Computed values

Q: What does RPBE give for P at the coincidence interface of Ru(0001) with N-terminated WC-type TaN(0001) (one solute atom per 1.01 nm², matched at 16:13 surface cells, rotated by 13.9°, TaN strained by 2.2% and 2.2%) (remark: not checked against measurements; an idealized interface, with no sites tried inside the TaN)?
A: The solute segregation energy to the lowest-energy site from a substitutional site in bulk Ru (negative if bound) is -1.05 eV.

Task: estimate the RPBE result for Ar at the Σ7 symmetric tilt grain boundary with [0001] tilt axis and (21-30) boundary plane in hcp Ru (solute concentration at the boundary of 1 atom/0.61 nm²) (remark: the same calculation in r2SCAN missed its lab check).
Answer: solute segregation energy to the lowest-energy site from a substitutional site in bulk Ru (negative if bound) -3.00 eV

Q: What does RPBE give for interfacial Cl at coincident Ru(0001)/w-AlN(000-1) (N-terminated) (one solute atom per 0.76 nm², with AlN strained 0.5% and 0.5% to fit a 4:3 surface-cell match at 30° rotation) (remark: not checked against measurements; an idealized interface, with no sites tried inside the AlN)?
A: The solute segregation energy to the lowest-energy site from a substitutional site in bulk Ru (negative if bound) is -2.00 eV.